Calculated properties

Calculations on trimethylaluminium adsorbed on a full inhibitor layer of bis(dimethylamino)dimethylsilane (bound by SiMe2(NMe2)2 → SiC4H12N* + C2H6N*; 1.3 per nm²), less one molecule per cell, on pristine W(110) (supercell area 1.48 nm², p_gas = 10 Pa) with transition-state theory on r2SCAN+rVV10 (remark: not checked against measurements; with estimated vibrations) yield a log10(equilibrium coverage) of the molecularly adsorbed species at 250 °C, as a fraction of sites and with reactions neglected of 0.0. Calculations on gaseous TiI4⁻ (doublet, anion of: titanium tetraiodide) with ωB97X-D3(BJ) yield a distance from the titanium centre to a ligand iodine atom of 2.604 Å, an I-Ti-I bond angle (min.) of 107 degrees and a max. bond angle I-Ti-I of 111 degrees.